crystal	case	functional	remark	valence band maximum of the slab's upper half relative to vacuum [eV]	LUMO level of the upper half of the slab relative to vacuum [eV]
rearranged clean β-Si3N4(0001) following N → 3 F substitution at 2.7 sites/nm²	1.50 nm² cell	HSE06//r2SCAN+rVV10	a rebuilt layer, which a real surface needn't reach; this coverage is unstable against its neighbours, or a lower structure was missed	-8.10	-2.22
AlN(0001) with 75% of the surface Al atoms terminated by NH2 and 25% by NH3, after replacement of 6.0 NH2/nm² with F	1.00 nm² cell	r2SCAN+rVV10	the polar slab has an unscreened field	-5.73	-1.49